Calculations on an O atom (bonded to 3 In and 1 Zn; 2.96 Å from the defect) at an O vacancy holding one H (charge +1; as H on metal; the missing O was bonded to 3 In and 1 Ga; nearest metals Ga at 1.9 Å, In at 2.3 Å, In at 2.4 Å, In at 2.5 Å and In at 3.0 Å) in low-density amorphous InGaZnO$_4$ (5.53 g/cm³) with DFT-r2SCAN (remark: not checked against measurements; a learned potential made the glass; without the cell's charged background, about 0.2 eV higher per unit of positive charge; with the core hole its sign may differ) yield an O 1s XPS binding energy shift (initial-state approximation) referenced to the mean of all O sites in the defect-free film of 0.58 eV and an initial-state ΔBE(O 1s) vs. the same atom without the defect of 0.17 eV.